Crystal, Symmetry, System, Method, Result
Cd1 Mg5 O6(100) surface, C2/m, 9.2 Å slab, PBE, surface formation energy 2.16 J m-2
Mg4 O7 Zn3, Cm, "neutral Zn vacancy (site 3 of 3), periodic cell with 28 atoms", PBE+D3(BJ), net μ_spin per cell 2 Bohr magnetons; highest spin moment of any atom 0.326 Bohr magnetons